LiRh3 (space group Imm2) by RPBE (remark: not checked against measurements) -> electron-phonon coupling constant λ 0.412, transport electron-phonon coupling constant λ_tr (along a) 0.480, transport electron-phonon coupling constant λ_tr (along b) 0.430, transport electron-phonon coupling constant λ_tr (along c) 0.440, logarithmic average phonon energy ω_log 18.0 meV